Computed values

Sr₂Pt₃Al₄Si [P4̄m2]
functional: r²SCAN
width of the photon-energy range with hyperbolic dispersion: 0.00 eV
mean imaginary dielectric constant ε₂ due to interband transitions at wavelengths of 800 to 2500 nm: 34